Computed values

r2SCAN+D3(BJ)-ATM predicts that a (101)-oriented As$_{2}$CsRu$_{2}$ surface in I4/mmm (3.9-Å-thick slab) (remark: doubtful) has a density of states within about 0.2 eV of the Fermi level of 0.853 states/eV per atom. HSE06 hybrid DFT predicts that a (10$\bar{1}$0)-oriented MoNi$_{5}$ surface in P$\bar{6}$2m (3.8-Å-thick slab) has a density of states within about 0.2 eV of the Fermi level of 0.597 states/eV per atom. mBEEF gives a (110) surface slab of GaMgNi$_{2}$ (about 8 Å thick, with aluminum in place of the outermost gallium) (remark: doubtful) a density of states within about 0.2 eV of the Fermi level of 0.468 states/eV per atom. r2SCAN+SOC gives a (101)-oriented Au$_{2}$Mg$_{3}$Pt surface in P4/mmm (6.0-Å-thick slab) a density of states within about 0.2 eV of the Fermi level of 0.349 states/eV per atom. DFT (PBEsol) gives a (110) surface slab of NbRu$_{3}$Ti$_{2}$ (~9 Å slab cut parallel to {110} of the cubic parent structure, with Al occupying the outermost Ru sites) a density of states within about 0.2 eV of the Fermi level of 0.604 states/eV per atom. MS-B86bl gives a 2D slab of HfPtSe$_{3}$Te in C2/m (2-layer-thick film) a density of states within about 0.2 eV of the Fermi level of 0.201 states/eV per atom. vdW-DF-cx gives a (010)-oriented CrIrNi surface in P2$_{1}$/m (6.2-Å-thick slab) a density of states within about 0.2 eV of the Fermi level of 1.234 states/eV per atom. r2SCAN meta-GGA gives the (11-20) surface of HfNbCS in P-6m2 (8.3 Å film) a density of states within about 0.2 eV of the Fermi level of 0.320 states/eV per atom. HSE12s predicts that a (10$\bar{1}$1)-oriented Ag$_{4}$Au surface in R$\bar{3}$m (4.9-Å-thick slab) has a density of states within about 0.2 eV of the Fermi level of 0.253 states/eV per atom. HSE06 hybrid DFT gives a (010)-oriented eta-AuSn$_{4}$ surface in Ccce (11.7-Å-thick slab) (remark: doubtful) a density of states within about 0.2 eV of the Fermi level of 0.416 states/eV per atom. r2SCAN meta-GGA gives In$_{2}$ScY$_{2}$ in P4/mbm a density of states within about 0.2 eV of the Fermi level of 0.782 states/eV per atom. HSE06 hybrid DFT predicts that a (100)-oriented AsGeNb surface in P4/nmm (8.9-Å-thick slab) has a density of states within about 0.2 eV of the Fermi level of 0.359 states/eV per atom.